Simulation summary

DFT (r2SCAN) predicts that Hf3TaAl8 (space group R3m) has a 400–700 nm absorption cross section per volume of a sphere in water in the small-particle limit of 11 μm²/μm³ and a 700–1350 nm absorption cross section per volume of a sphere in water in the small-particle limit of 4.3 μm²/μm³.
DFT (r2SCAN) gives tetragonal Sc2Ru5InSi2 (space group P4/mbm) a Sc 3d orbital occupancy per atom of 1.7, an occupied Sc 3d band center relative to the Fermi level of -1.96 eV, a Ru 4d orbital occupancy per atom of 7.6, an occupied Ru 4d band center relative to the Fermi level of -2.16 eV, an In 5s orbital occupancy per atom of 1.0 and an occupied In 5s band center relative to the Fermi level of -6.25 eV.
r2SCAN+rVV10 predicts that triclinic C22H24CuN14O6 (space group P-1) has an average Bader charge of Cu of 1.17 e, an average Bader charge of C of 0.72 e, an average Bader charge of O of -1.25 e, an average Bader charge of N of -1.03 e and an average Bader charge of H of 0.21 e.
DFT (r2SCAN) predicts that trigonal LaMgPt2Ga2 (space group P-3m1) has an interband part of Im ε(ω) at a photon energy of 3 eV of 12 and an interband part of Im ε(ω) at a photon energy of 5 eV of 8.0.
r2SCAN+rVV10 predicts that V2WSe2S4 (space group P3m1) has a formation enthalpy of -0.89 eV per atom.
DFT (r2SCAN) gives tetragonal YScAs2 (space group P4/mmm) a Sc–As nearest-neighbor distance of 2.83 Å and an Y–As nearest-neighbor distance of 2.83 Å.
DFT (r2SCAN) gives tetragonal La2MgNi4Sn3 (space group P-4m2) a Ni–Sn nearest-neighbor distance of 2.51 Å, a Mg–Ni nearest-neighbor distance of 2.58 Å and a La–Ni nearest-neighbor distance of 3.29 Å.
DFT (r2SCAN) predicts that Sc2InGa2 (space group P4/mbm) has an average interband contribution to Im(ε) in the 800–2500 nm range of 31.